In<sub>7</sub>P<sub>2</sub>As<sub>2</sub>Sb<sub>3</sub> (I-4m2), point defect As<sub>i</sub><sup>0</sup>, 28-atom simulation cell; r2SCAN+SOC; calculated occupied-unoccupied gap: 0.000 eV